At the scalar-relativistic r2SCAN level, an isolated neutral Mg–Ni atom pair (spin-polarized (unrestricted), lowest state found) shows a mean-square total spin ⟨S²⟩ at a distance of 0.45 Å of 0.00, a mean-square total spin ⟨S²⟩ at a distance of 0.5 Å of 0.00, a mean-square total spin ⟨S²⟩ at a distance of 0.6 Å of 2.01, a mean-square total spin ⟨S²⟩ at a distance of 0.7 Å of 2.01, a mean-square total spin ⟨S²⟩ at a distance of 0.8 Å of 2.00 and a mean-square total spin ⟨S²⟩ at a distance of 0.9 Å of 2.00.